Rb$_{2}$Na$_{2}$HfTe$_{4}$ (No. 21) by DFT-HSE06 (remark: doubtful) => electron effective mass 1.14 m_e
Sr$_{2}$IrPtIn$_{4}$ (No. 38) by DFT (LDA) => density of states within about 0.2 eV of the Fermi level 0.445 states/eV per atom
BaSn$_{2}$O$_{3}$ (No. 15) by vdW-DF2 => bulk modulus 39 GPa
CaYPt2 (Amm2) by SCAN+rVV10 => density of states within about 0.2 eV of the Fermi level 0.409 states/eV per atom, mean Fermi velocity 5.434 10⁵ m/s
Mg$_{2}$PbSiBi$_{4}$ (No. 82) by rVV10 (remark: doubtful: it includes the strain energy of another functional's geometry) => formation energy 0.15 eV/atom
TiZr$_{5}$ (No. 12) by DFT-r2SCAN => volume 22.1 Å³/atom
YFe$_{2}$SiP (No. 107) by MACE-MPA-0 (machine-learned potential) => formation energy -0.86 eV/atom
TaWRu$_{3}$ (No. 63) by DFT-r2SCAN => calculated band gap 0.00 eV
TiCuGaAl (No. 47), same cell size and shape as HfCuGaAl by DFT-r2SCAN => lowest optical phonon at the zone centre (negative if imaginary) 107.4 cm⁻¹, electron-phonon coupling constant λ 0.253, electrons' mean free path at 300 K 9.358 nm
molybdenum diphosphide (MoP$_{2}$) (No. 12) by DFT-r2SCAN => shortest distance from P to its first shell of neighbours 2.198 Å, longest distance from P to its first shell of neighbours 2.734 Å
FeAsS$_{4}$ (No. 12) by rev-vdW-DF2 (remark: not the ground state) => density of states within about 0.2 eV of the Fermi level 0.455 states/eV per atom, spin polarisation near the Fermi level -92.33 %, largest spin moment on one atom 1.017 μB
SiC (P-6m2) by HSE12 => calculated smallest direct gap 3.081 eV [experiment: SiC (3C, F-43m): smallest direct gap 5.8 eV (X5v-X1c critical point transition, assigned with band calculation, reflectivity)]
PbTa2O6 (C2/m) by DFT-HSE06 => formation energy -2.57 eV/atom
Fe$_{3}$Co$_{4}$Ge (No. 123), under an applied pressure of 2 GPa by LDA (VWN) => magnetic moment 1.77 μB/atom
TaMoPt$_{4}$ (No. 47) by DFT-HSE06 => formation energy -0.66 eV/atom
SrPbCdO$_{2}$ICl (No. 8) by DFT-PBEsol => transverse speed of sound in a polycrystal 1.527 km/s, elastic Debye temperature 176.8 K
BaSrAg$_{4}$Ge$_{2}$Si$_{2}$ (No. 38), +1.5% equibiaxial strain in (001) by DFT-PBEsol => density of states within about 0.2 eV of the Fermi level 0.347 states/eV per atom, energy relative to the unstrained cell 3.249 meV/atom, mean in-plane stress, positive in tension 1.603 GPa
Cd$_{2}$Zn$_{3}$S$_{2}$Se$_{3}$ (No. 44), +0.5% equibiaxial strain in (001) by DFT (LDA) => energy relative to the unstrained cell 0.248 meV/atom, mean in-plane stress, positive in tension 0.350 GPa
AgIn$_{2}$AsSe$_{2}$ (No. 119) by optB88-vdW => volume 29.6 Å³/atom
Ga2CS (P-4m2) by PET-OMAD-S+D3(BJ) (machine-learned potential) => volume 15.3 Å³/atom
Cs$_{2}$SnCl$_{4}$I$_{2}$ (No. 139) by revM11 => calculated band gap 6.94 eV
InGaB$_{3}$P$_{5}$ (No. 8), same cell size and shape as InGaB$_{3}$As$_{5}$ by DFT-HSE06 => calculated band gap 1.24 eV
PtNi$_{4}$ (No. 87), [110] axis strained uniaxially by -1.5% by N12 => magnetic moment 0.54 μB/atom
Rb$_{4}$HClBr$_{2}$ (No. 10) by SCAN+rVV10 => formation energy -1.68 eV/atom
Ti$_{2}$CoIn (No. 216) by DFT-PBEsol => lowest optical phonon at the zone centre (negative if imaginary) 158.0 cm⁻¹
InGa5Te3Se3 (Cm) by r2SCAN+D3(BJ) => calculated smallest direct gap 1.368 eV
C$_{2}$SbO$_{3}$ (No. 12) by MACE-MPA-0+D3(BJ) (machine-learned potential) (remark: doubtful: it relaxed to a cell whose proportions differ from the given one's by over 8%) => volume 14.9 Å³/atom
TiCuGa2 (P4/mmm) by BLYP => volume 15.5 Å³/atom
Ag2CaSnCl6 (R3) by DFT-r2SCAN => static dielectric constant 13.9
Sn2Pb3Si3 (Cmm2) by vdW-DF-cx => volume 31.6 Å³/atom
Ba$_{2}$OS (No. 166) by DFT-r2SCAN => lattice constant a 4.204 Å, lattice constant c 20.84 Å, density 5.040 g/cm³, mean distance to the nearest neighbour 2.923 Å
Zr$_{3}$AuGa$_{5}$ (No. 189) by PET-OMat-S (machine-learned potential) => formation energy -0.48 eV/atom